Computed values

r2SCAN+DMFT at 600 K predicts that Mg2MnF6 (P-31m) has a smaller of the magnetic-ion shares of the valence and conduction band edge states in DMFT, taken as 0 when no gap exists or a wide band sets it of 88 %. r2SCAN gives W2Si (I4/mcm) a rigidity modulus of 145 GPa and a modulus of elasticity of 375 GPa. HSE06 predicts that GaAsSe3 (Cmc21) has a calculated min. direct gap of 1.70 eV. r2SCAN predicts that the (20-21) surface plane of ZrCo6Ge6 (P6/mmm) (spin-paired calculation) has a specific surface energy of 1.73 J m-2.